First-principles data

According to OFR2, interstitial H in Ca3Ag2Ga9 in Immm has a change in total magnetic moment of the cell on adding one H atom of 0.00 μ_B.

According to r2SCAN, hydrogen at an interstitial site in Mn6Si2B in No. 189 has a change in total magnetic moment of the cell on adding one H atom of 0.27 μ_B and a net magnetic moment reduction caused by one added H atom of -0.27 μ_B.